1. strontium hexafluorosilicate (SrSiF₆) in R3̄: PBEsol (remark: doubtful: it relaxed to a cell whose proportions differ from the given one's by over 8%; without LO-TO splitting) highest optical phonon frequency at Γ 694 cm⁻¹
2. MgNY₃ in Pm3̄m, +3% biaxial strain in the (001) plane, other dimensions held: PBEsol (remark: without LO-TO splitting) highest optical phonon frequency at Γ 341 cm⁻¹
3. Pt₂SSe in Fmmm, -2.25% uniaxial strain along [100]: PBEsol (remark: without LO-TO splitting) highest optical phonon frequency at Γ 399 cm⁻¹
4. Al₂CuV in P4/mmm: PBEsol (remark: without LO-TO splitting) highest optical phonon frequency at Γ 391 cm⁻¹
5. Nb₃Pd₂ in I4/mmm, -1.5% biaxial strain in the (001) plane: PBEsol (remark: without LO-TO splitting) highest optical phonon frequency at Γ 238 cm⁻¹
6. AlB₄N₅ in Imm2: GFN1-xTB (tight binding) (remark: without LO-TO splitting) highest optical phonon frequency at Γ 1049 cm⁻¹
7. manganese aluminum boride MAB phase, +2% uniaxial strain along [100], other dimensions held: PBEsol (remark: without LO-TO splitting) highest optical phonon frequency at Γ 889 cm⁻¹
8. Al₄Pt₂RhRu in P4mm: PBEsol (remark: without LO-TO splitting) highest optical phonon frequency at Γ 404 cm⁻¹